r2SCAN meta-GGA run on F at the coincidence boundary between Mo (110) and Ti (0001), energetically preferred site, coverage of one solute per 1.05 nm², surface cells matched 15:14, misorientation 0.4°, Ti in-plane strains 1.4% and -0.6% (remark: an idealized interface, with no sites tried inside the Ti; the partner has distorted; a lower, rearranged form isn't counted) finished: shortest F-Ti distance from the solute = 2.04 Å, Hirshfeld magnetic moment of the F solute = 0.01 μB, Voronoi volume of the F solute = 12.6 Å³
ωB97M-V//ωB97X-D3(BJ) run on the gas-phase dissociation GeCl2(thf) → GeCl2 + THF, thf: tetrahydrofuran (remark: not checked against measurements) finished: bond dissociation energy at 0 K = 0.82 eV
a collision-limit estimate on r²SCAN-D4//PBE0-D3(BJ) run on the gas-phase reaction GeMe3(OMe) → GeMe3 + OMe (remark: not checked against measurements) finished: log10 of an upper bound on the high-pressure rate constant in s⁻¹ (200 °C) = -21.6, log10 of an upper bound on the high-pressure rate constant in s⁻¹ (300 °C) = -14.5, log10 of an upper bound on the high-pressure rate constant in s⁻¹ (400 °C) = -9.6
r2SCAN meta-GGA run on amorphous In-Ga-Zn oxide (In:Ga:Zn = 10:1:1), O atom (bonded to 3 In; 3.78 Å from the defect) at an O vacancy (charge +2; the missing O was bonded to 3 In; nearest metals In at 2.4 Å, In at 2.6 Å, In at 2.9 Å, In at 2.9 Å and Zn at 3.2 Å) (remark: not checked against measurements; a learned potential made the glass; without the cell's charged background, about 0.2 eV higher per unit of positive charge; with the core hole its sign may differ) finished: initial-state O 1s binding-energy shift (relative to its element's mean in the defect-free film) = -0.30 eV, initial-state O 1s binding-energy shift (relative to the same atom without the defect) = -0.18 eV
r²SCAN+rVV10 run on AlN(10-10), with one OH on each top Al and one H on each top N, after adsorbing 8.6 HF per nm², 0.93 nm² surface cell (remark: a rebuilt layer, which a real surface needn't reach; the starting surface has a lower form) finished: shift of the vacuum level from the unmodified surface (against the potential deep in the slab) = -1.82 eV
rev-vdW-DF2 run on the reaction Ni(CH3C(O)CHC(CH2)O)* → Ni* + CH3C(O)CHC(CH2)O* on Si-terminated NiSi2(111) (remark: the saddle has no imaginary mode on a rigid slab; the surface itself rearranges; the barrier may be too low, as DFT didn't follow the whole path; an earlier saddle may be higher) finished: Ni-O distance in the transition state (breaking bond) = 3.01 Å, net Bader charge on the adsorbate in the transition state = -2.22 e, zero-point correction to the forward barrier = 0.00 eV
PBEsol on HSE06 geometries run on SiO₂ on 4H-SiC(0001) and (000-1) (model 4), regular C-C bond (charge +2; 1.2 Å into the 4H-SiC from the interface at the Si face (0001) of 4H-SiC; nearest its centre are C at 0.8 Å, C at 0.8 Å and C at 2.0 Å) in a stack (remark: atoms' shifts narrowly missed their lab check; one small model of the interface; a bond of the stack has broken) finished: initial-state C 1s binding-energy shift caused by the defect (one atom 2.8 Å from the defect's centre) = 0.86 eV, initial-state Si 2p binding-energy shift caused by the defect (one atom 3.0 Å from the defect's centre) = 1.08 eV, initial-state Si 2p binding-energy shift caused by the defect (one atom 3.1 Å from the defect's centre, the 3rd highest in value of 3 sorts there) = 0.88 eV, initial-state Si 2p binding-energy shift caused by the defect (one atom 3.1 Å from the defect's centre, the 2nd highest in value of 3 sorts there) = 0.98 eV, initial-state Si 2p binding-energy shift caused by the defect (one atom 3.1 Å from the defect's centre, the highest in value of 3 sorts there) = 1.08 eV, initial-state O 1s binding-energy shift caused by the defect (one atom 3.2 Å from the defect's centre) = 3.14 eV
transition-state theory on r²SCAN+rVV10 run on bare (110) face of molybdenum, reaction Mo(PhEt)2 → C16H19Mo* + H* (by C-H scission; Mo(PhEt)2 = bis(ethylbenzene)molybdenum) at a full inhibitor layer of pyridine (bound by pyridine → C5H4N* + ½ H2; 4.6 per nm²), 1.54 nm² supercell, gas pressure 10 Pa (remark: not checked against measurements; a structure isn't fully relaxed; with estimated vibrations) finished: log10 of the reaction probability per collision (250 °C) = -15.5